PET-OMat-S (machine-learned potential) run on AgFe2Ru9 [#123] (remark: without LO-TO splitting) finished: highest-frequency Γ mode without LO–TO splitting = 239 1/cm
MACE-MPA-0 (machine-learned potential) run on AlB2N2P [P3m1] finished: V/N = 9.4 Å³/atom